Calculations on NdFe12B6 (R-3m) with r²SCAN yield a Drude plasma energy ħΩ_p of 3.04 eV, a Fermi velocity vF (rms) of 2.49 ×10⁵ m/s, a ρ·λ of 16.1 ×10⁻¹⁶ Ω m², a lowest Drude plasma frequency of 2.97 eV, a highest plasma frequency ωp in any direction of 3.20 eV and a ρλ product along the best axis of 13.1 ×10⁻¹⁶ Ω m². With r²SCAN, we obtain for LiCa4Ag3 (Pmm2) a Drude plasma energy ħΩ_p of 4.17 eV, a Fermi velocity vF (rms) of 5.59 ×10⁵ m/s, a ρ·λ of 17.1 ×10⁻¹⁶ Ω m², a lowest Drude plasma frequency of 3.84 eV, a highest plasma frequency ωp in any direction of 4.73 eV and a ρλ product along the best axis of 13.8 ×10⁻¹⁶ Ω m². With r²SCAN, we obtain for Sr2IrAuC (P4/mmm) a Drude plasma energy ħΩ_p of 4.44 eV, a Fermi velocity vF (rms) of 7.31 ×10⁵ m/s, a ρ·λ of 19.3 ×10⁻¹⁶ Ω m², a lowest Drude plasma frequency of 2.28 eV, a highest plasma frequency ωp in any direction of 6.97 eV and a ρλ product along the best axis of 8.14 ×10⁻¹⁶ Ω m². With r²SCAN, we obtain for MgRh4B4 (P42/nmc) a Drude plasma energy ħΩ_p of 3.76 eV, a Fermi velocity vF (rms) of 4.94 ×10⁵ m/s, a ρ·λ of 18.1 ×10⁻¹⁶ Ω m², a lowest Drude plasma frequency of 3.64 eV, a highest plasma frequency ωp in any direction of 3.98 eV and a ρλ product along the best axis of 16.6 ×10⁻¹⁶ Ω m².